Computed values

vdW-DF-cx gives CdMgZn3O5 in P1, no. 1 (+2.4% strain along the [010] axis, no transverse cell relaxation) a calculated band gap E_g of 0.89 eV.

PET-OMat-S (machine-learned potential) gives NbCo4Ru5 in P4/mmm, no. 123 a lowest optical phonon frequency at Γ (imaginary shown as negative) of 57.16 cm^-1.

DFT-PBEsol gives BaOsF6 in R-3m (at 5 GPa) a V/N of 13.6 Å³ per atom.

LDA (VWN) predicts that FeNi7B4 in Cmm2 has a calculated band gap E_g of 0.00 eV.

DFT-PBEsol gives MgGa2 in I4/mmm, no. 139 a lowest optical phonon frequency at Γ (imaginary shown as negative) of 78.40 cm^-1.

rSCAN predicts that Ba2OsP2 in I4/mmm, no. 139 (pressure: 4 GPa) has a magnetization M of 0.07 μB per atom.

PET-OMAD-S (machine-learned potential) predicts that PbCd6S3Se4 in R3m, no. 160 has a V/N of 22.0 Å³ per atom.

DFT-r2SCAN predicts that YCo2Sb2 in I4/mmm has an electronic DOS in a window of about ±0.2 eV centered on the Fermi energy of 0.366 states/eV per atom, a spin polarization near E_F of -4.99 %, a Voigt–Reuss–Hill shear modulus of 41.77 GPa, a VRH Young's modulus of 111.0 GPa, an elastic modulus C11 of 156.3 GPa and an elastic modulus C12 of 76.59 GPa.